First-principles data

At the r²SCAN level, AlGaIr2Fe2Hf2 (space group P-4m2, no. 115) shows a shortest Hf–Ir bond length of 2.65 angstrom, a shortest Ir–Al bond length of 2.65 angstrom, a shortest Hf–Fe bond length of 2.66 angstrom and a shortest Fe–Ga bond length of 2.67 angstrom.

At the r²SCAN level, Pm5Sm3N8 (promethium samarium nitride) (space group R-3m, no. 166) shows a shortest Pm–N bond length of 2.54 angstrom and a shortest Sm–N bond length of 2.54 angstrom.

According to r2SCAN+rVV10, PbTiO3 (lead titanium oxide) (space group P21/m, no. 11) has a shortest Ti–O bond length of 1.84 angstrom and a shortest Pb–O bond length of 2.25 angstrom.

According to r²SCAN, MgFeRh4Al2 intermetallic (space group P4/mmm, no. 123) has a shortest Fe–Rh bond length of 2.58 angstrom, a shortest Rh–Al bond length of 2.58 angstrom and a shortest Mg–Rh bond length of 2.62 angstrom.

At the r²SCAN level, Ca2Ni2Zn15 intermetallic (space group R-3m, no. 166) shows a nearest-neighbour spacing d(Zn–Zn) of 2.51 angstrom, a nearest-neighbour spacing d(Ni–Ni) of 2.52 angstrom and a shortest Ca–Ni bond length of 3.06 angstrom.

According to r2SCAN+rVV10, BaK4P2S8 (space group Ibam, no. 72) has a shortest P–S bond length of 2.03 angstrom, a shortest K–S bond length of 3.18 angstrom and a shortest Ba–S bond length of 3.19 angstrom.

According to r2SCAN+rVV10, NaBaAs2 (sodium barium arsenide) (space group Pnma, no. 62) has a nearest-neighbour spacing d(As–As) of 2.61 angstrom, a shortest Na–As bond length of 2.86 angstrom and a shortest Ba–As bond length of 3.35 angstrom.

At the r²SCAN level, MnPd6Cu2 intermetallic (space group C2/m, no. 12) shows a shortest Mn–Pd bond length of 2.61 angstrom and a shortest Pd–Cu bond length of 2.61 angstrom.

At the r²SCAN level, Rb4SrF6 (space group R-3c) shows a shortest Sr–F bond length of 2.39 angstrom and a shortest Rb–F bond length of 2.77 angstrom.

According to r²SCAN, Sc2Mn4Fe3C3 (scandium manganese iron carbide) (space group C2/c, no. 15) has a shortest Mn–C bond length of 1.93 angstrom, a shortest Sc–C bond length of 2.28 angstrom and a nearest-neighbour spacing d(Fe–Fe) of 2.55 angstrom.

According to r²SCAN, VPd14Al intermetallic (space group P4/mmm, no. 123) has a nearest-neighbour spacing d(Pd–Pd) of 2.70 angstrom, a shortest V–Pd bond length of 2.70 angstrom and a shortest Pd–Al bond length of 2.71 angstrom.

According to r²SCAN, UTcS3 (uranium technetium sulfide) (space group Pnma, no. 62) has a shortest Tc–S bond length of 2.40 angstrom and a shortest U–S bond length of 2.71 angstrom.

At the r2SCAN+rVV10 level, CsBBr4 (space group Cmcm, no. 63) shows a shortest B–Br bond length of 2.02 angstrom and a shortest Cs–Br bond length of 3.59 angstrom.

At the r2SCAN+rVV10 level, SiTe3 (space group Pnma, no. 62) shows a shortest Si–Te bond length of 2.52 angstrom.

According to r²SCAN, VCr3As4 (vanadium chromium arsenide) (space group P2/m, no. 10) has a shortest Cr–As bond length of 2.54 angstrom and a shortest V–As bond length of 2.59 angstrom.

At the r²SCAN level, AcPuO6H2 (space group P-1, no. 2) shows a shortest O–H bond length of 0.98 angstrom, a shortest Pu–O bond length of 1.83 angstrom and a shortest Ac–O bond length of 2.62 angstrom.